Computed values

Crystal & Symmetry & System & Functional & Remark & Result \\
\hline
rhodium aluminide & Pm$\bar{3}$m & Re diffusion by exchange with a vacancy, on Rh's site, paired with a vacancy of Rh & r2SCAN & - & Bader charge of Re in the lowest-energy configuration -3.04 e; Re magnetic moment in the lowest-energy configuration 0 μB; relaxation volume Ω$_{rel}$ of the lowest-energy state -2.6 Å3; nearest rhenium-aluminum separation in the lowest-energy state 2.56 Å; nearest rhenium-rhodium separation in the lowest-energy state 3.01 Å \\
bare α-quartz SiO2(0001), closed by siloxane bridges & - & reaction SiMe3(NMe2) → SiMe3* + NMe2* (dissociative adsorption), 1.44 nm² cell & r2SCAN+rVV10 & this method missed its lab check on barriers; another bond may react more easily; may be largely strain & reverse barrier 0.08 eV \\
anatase titanium dioxide & - & Cr substituting for Ti, charge 0, spin 1, about C2v symmetry, nucleus: O with 2 Ti at 1.90 to 1.96 Å and 1 Cr at 1.95 Å, 1.95 Å from the atom with the most spin, mean of 2 alike & PBEsol on HSE06 geometries & - & isotropic part of the ¹⁷O hyperfine tensor 2.43 MHz; A$_{dip}$(¹⁷O) (A∥ = A$_{iso}$ + 2A_dip) 1.62 MHz; ¹⁷O C$_{Q}$ -2.27 MHz; spin-up minus spin-down electron count in the atom's Voronoi cell 0.031 electrons \\
gas-phase GaF$_{3}$ + SnCl$_{4}$ ligand-exchange product complex before dissociation into GaClF$_{2}$ and SnCl$_{3}$F & - & singlet & ωB97X-D3(BJ) & - & distance between the Ga and F atoms whose bond is broken in the reaction 1.92 Å; bond order (Mayer) of the Ga–F bond broken on going from reactants to products 0.50; distance between the Sn and Cl atoms whose bond is broken in the reaction 4.61 Å; bond order (Mayer) of the Sn–Cl bond broken on going from reactants to products 0.00; d(Ga–Cl) for the bond formed by the reaction 2.10 Å; Ga–Cl Mayer BO (bond made in the reaction) 1.22 \\